Computed values

HSE06 run on MgCuP (space group P4/nmm), (001)-oriented surface, 12.2 Å film finished: EA = 2.40 eV
optB88-vdW run on Sc2In2GaN5 (space group Immm), (010)-oriented surface, 6.8 Å film finished: EA = 3.83 eV